Calculations on a sheet of TiCrBr6 with HSE06 yield a net magnetization of 0.50 μB/atom.